Compound, Case, Functional, Remark, Result
"initially bare monoclinic HfO2(-111), after adding 10.7 HCl per nm²", "one impact of a neutral 25 eV Ar atom, normal incidence, impact line 1.65 Å from a Cl atom 1.4 Å below the top and 0.67 Å from a H atom 4.0 Å below the top, slab at 0 K", r²SCAN molecular dynamics, "not checked against measurements; one trajectory, not a mean", "Ar reflection angle (from the surface normal) 47 °; angular deflection of the scattered argon from its initial direction 133 °; exit angle of the HfCl6OH4 (stretched, or already in pieces) ejected from the front (from the normal) 30 degrees"
"GaN(0001) with θ(Cl) = 3/4 ML, 1 ML being one per top Ga", "one impact of a neutral 50 eV Ar atom, incident along the normal, on a line that passes 1.65 Å from Cl 1.8 Å above the top and 1.91 Å from Cl 1.8 Å above the top, slab at 0 K", r²SCAN molecular dynamics, "not checked against measurements; one trajectory, not a mean", "Ar reflection angle (from the surface normal) 20 °; angular deflection of the scattered argon from its initial direction 160 °; exit angle of the Cl2 (stretched, or already in pieces) ejected from the front (from the normal) 26 degrees"
W(110) with 14.2 nm⁻² of F added to the clean surface, "one impact of a neutral 25 eV Ar atom, θ = 0°, impact point 0.1 Å from the uppermost W atom, impact parameters 1.27 Å and 1.48 Å to two F atoms at +1.6 Å and +1.6 Å relative to the top, Ts = 0 K", r²SCAN molecular dynamics, "not checked against measurements; one trajectory, not a mean", Ar reflection angle (from the surface normal) 22 °; angular deflection of the scattered argon from its initial direction 158 °